{"formula": "Br-exchanged Si(100)-(2×1):H (one H per dimer atom) with 1.7 H per nm² converted to Br", "case": "reaction H(surface) + 1/2 Br2(g) → Br(surface) + 1/2 H2(g), 1.18 nm² cell", "xc": "RPBE//r2SCAN+rVV10", "remark": "r2SCAN+rVV10 missed its lab check on metals", "mean energy change of the reaction on going from zero to this coverage [eV]": -1.17}
{"formula": "reorganized amorphous Al2O3 surface with OH termination after HCl adsorption to a coverage of 1.8 nm⁻²", "case": "reaction HCl(g) → HCl(surface, split or whole), 1.11 nm² cell", "xc": "HSE06//r2SCAN+rVV10", "remark": "not checked against measurements; a rebuilt layer, which a real surface needn't reach; one patch of a glass that a learned potential made", "mean energy change of the reaction on going from zero to this coverage [eV]": -1.18, "mean energy of reaction for raising the coverage from 0.9 per nm² to this value [eV]": -1.34}
{"formula": "rearranged form of amorphous Si3N4 with F and NH, after replacing 2.6 N per nm² by 3 F each", "case": "reaction N(surface) + 3/2 F2(g) → 3 F(surface) + 1/2 N2(g), 1.16 nm² cell", "xc": "HSE06//r2SCAN+rVV10", "remark": "not checked against measurements; a rebuilt layer, which a real surface needn't reach; its edge-sharing tetrahedra may be unusually reactive; one patch of a glass that a learned potential made", "mean energy change of the reaction on going from zero to this coverage [eV]": -11.43}
{"formula": "hydroxylated MgO(111) surface (13.1 bridging OH per nm²) after substitution of 9.8 OH per nm² with Cl", "case": "reaction OH(surface) + 1/2 Cl2(g) → Cl(surface) + 1/2 O2(g) + 1/2 H2(g), 0.92 nm² cell", "xc": "HSE06//r2SCAN+rVV10", "remark": "not checked against measurements; a rebuilt layer, which a real surface needn't reach; this coverage is unstable against its neighbours, or a lower structure was missed", "mean energy change of the reaction on going from zero to this coverage [eV]": 1.96}